Calculated properties

low-cristobalite SiO2(101) with 4.9 single silanol groups per square nanometre, reaction O-BCl2* + NH3 → O-BCl(NH2)* + HCl (co-reactant's ligand exchange; following O-H* + BCl3 → O-BCl2* + HCl; the grafted B is bonded to one O of the surface), lateral cell area of 1.63 nm² by ωB97M-V//r2SCAN+rVV10 (remark: not checked against measurements; other bonds change too) => energy of reaction between isolated reactants and isolated products -0.39 eV
BH3* → BH2* + H* on Mo(110) already carrying 2.9 × 10¹⁴ (CH3)3CN/cm², lateral cell area: 1.75 nm² by optB88-vdW//rev-vdW-DF2 (remark: not checked against measurements) => energy change of the surface reaction, each species adsorbed on its own -0.20 eV
decomposition of adsorbed SiN to N and Si adatoms over silicon-terminated PtSi(011) (lattice constants ordered b < a < c) by rev-vdW-DF2 (remark: not checked against measurements; the surface itself rearranges) => energy change of the surface reaction, each species adsorbed on its own 1.09 eV
hydrogen atom transfer from adsorbed SiHN(C(CH3)(NCH(CH3)2))(CH(CH3)2) to the Cu(111) surface leaving adsorbed SiN(C(CH3)(NCH(CH3)2))(CH(CH3)2) by r2SCAN+rVV10//rev-vdW-DF2 (remark: not checked against measurements) => energy change of the surface reaction, each species adsorbed on its own -0.23 eV